{"compound": "Ca2LaYZn2", "space_group": "Pm, No. 6", "method": "vdW-DF3-opt2", "remark": "doubtful: it includes the strain energy of another functional's geometry", "CaLaZn–CaYZn mixing energy (I4mm endmembers as reference) [meV atom⁻¹]": 12.15}